orthorhombic antipolar Hf₀.₅Zr₀.₅O₂ (space group No. 61, Pbca) containing uncompensated oxygen vacancies on 3.12% of the O sublattice, lattice-matched to the polar phase's (111) plane under 0% biaxial strain, own minimum-energy orientation, cation disorder from a single Hf₁₆Zr₁₆O₆₂ SQS
functional: r2SCAN+rVV10
effective CN of Hf: 6.8
mean bond distance of Hf to its bonded neighbours: 2.135 angstrom
effective CN of Zr: 6.4
mean bond distance of Zr to its bonded neighbours: 2.144 angstrom
effective CN of O: 3.4
mean bond distance of O to its bonded neighbours: 2.138 angstrom